DFT results

* Pb4Se2SnTe3 (R3m): MACE-MPA-0 (machine-learned potential) second-order elastic constant C44 30.66 GPa, Poisson's ratio (Voigt–Reuss–Hill average) 0.279, polycrystalline longitudinal sound velocity 2.982 km/s, aggregate shear-wave velocity VS 1.651 km/s, elastic-constant Debye temperature TD 171.2 K